At the r2SCAN+rVV10 level, an isolated V adatom on Ir(111) shows a d_min(adatom–Ir) at the lowest-energy adsorption site of 2.28 Å, a Δz from the clean surface's topmost atom, at the most stable binding site of 1.67 Å, a net Bader charge at the lowest-energy adsorption site of 1.10 e, an adatom spin moment magnitude (Hirshfeld) at the preferred adsorption site of 0.00 Bohr magnetons and an E(hcp) − E(fcc) of -0.259 eV.